Calculations on an ordered monolayer of the thiol C18H38S (R-SH → RS* + H*, R = octadecyl, H* on a surface anion) on clean monoclinic ZrO2(001) (Γ = 2.48 molecules nm⁻², 2/cell) with rev-vdW-DF2 (remark: this kind of calculation missed its lab check; such tilts were far too large; includes a rearrangement of the surface) yield a mean tilt of the tails from the surface normal of 65 degrees.